HISS run on interstitial H in amorphous InGaZnO4 of low density (5.24 g/cm³), mean over sites (remark: a learned potential made the glass; not checked against measurements; leaves out levels buried in the valence band, so may be too shallow; some of its traps are shallow in r2SCAN, and may ionise in a larger cell) finished: filled Kohn-Sham defect level relative to the conduction band minimum (charge -1, as a hydroxyl beside two trapped electrons) = -1.67 eV
HSE06 hybrid DFT run on oxygen vacancy in amorphous gallium–zinc oxide (Ga:Zn atomic ratio 2:1), average over sites (remark: a learned potential made the glass; probably too shallow; leaves out levels buried in the valence band, so may be too shallow) finished: occupied KS defect level relative to the CBM, charge state 0 = -2.36 eV
r2SCAN meta-GGA run on oxygen vacancy in amorphous indium–gallium oxide (In:Ga atomic ratio 3:1), average over sites (remark: a learned potential made the glass; probably too shallow; leaves out levels buried in the valence band, so may be too shallow; some of its traps are shallow in r2SCAN, and may ionise in a larger cell) finished: occupied KS defect level relative to the CBM, charge state 0 = -0.48 eV
HSE06 hybrid DFT run on an O vacancy holding one H in amorphous In-Ga oxide (In:Ga = 1:1), mean over 3 sites with 2 In + 1 Ga around the site (remark: a learned potential made the glass; not checked against measurements; leaves out levels buried in the valence band; some of its traps are shallow in r2SCAN, and may ionise in a larger cell) finished: occupied KS defect level relative to the CBM, charge state -1 = -0.83 eV
HSE06 hybrid DFT run on hydrogen interstitial (H_i) in a-In-Ga-Zn-O with In:Ga:Zn = 2:2:1, average over sites (remark: a learned potential made the glass; not checked against measurements; leaves out levels buried in the valence band, so may be too shallow; some of its traps are shallow in r2SCAN, and may ionise in a larger cell) finished: filled Kohn-Sham defect level relative to the conduction band minimum (charge -1, as a hydroxyl beside two trapped electrons) = -0.97 eV
HSE06 hybrid DFT run on hydrogen interstitial (H_i) in a-In-Ga-Zn-O with In:Ga:Zn = 1:1:4, average over sites (remark: a learned potential made the glass; not checked against measurements; leaves out levels buried in the valence band, so may be too shallow; some of its traps are shallow in r2SCAN, and may ionise in a larger cell) finished: filled Kohn-Sham defect level relative to the conduction band minimum (charge -1, as a hydroxyl beside two trapped electrons) = -0.86 eV
HSE06 hybrid DFT run on one H atom captured in an O vacancy in a-InGaZnO_x (In:Ga:Zn = 1:2:1), mean over 7 sites with 1×In + 2×Ga around each (remark: a learned potential made the glass; not checked against measurements; leaves out levels buried in the valence band; some of its traps are shallow in r2SCAN, and may ionise in a larger cell) finished: occupied KS defect level relative to the CBM, charge state -1 = -1.31 eV
HSE06 hybrid DFT run on an O vacancy in amorphous In-Ga-Zn oxide (In:Ga:Zn = 1:3:6), mean over 3 sites with 1 In + 1 Ga + 2 Zn around the O site (remark: a learned potential made the glass; probably too shallow; leaves out levels buried in the valence band; some of its traps are shallow in r2SCAN, and may ionise in a larger cell) finished: occupied KS defect level relative to the CBM, charge state 0 = -1.86 eV